DFT results

Cu₃FeGaRh₃O₉ [P3m1, trigonal] | r²SCAN+U | volume: 11.4 Å³/atom
Cd₃BeCr₈S₁₆ [P6₃mc, hexagonal] | r2SCAN meta-GGA | largest atomic moment: 2.87 μB | magnetisation: 0.53 T | lead of parallel spins over the best other order: 7 meV per magnetic atom
RbLi(NO₃)₂ [P4̄m2, tetragonal], (101) slab | r2SCAN meta-GGA | surface energy: 0.05 J/m2
trimanganese silicide [P6₃/mmc, hexagonal] | r2SCAN meta-GGA | net moment: 0.59 μB/atom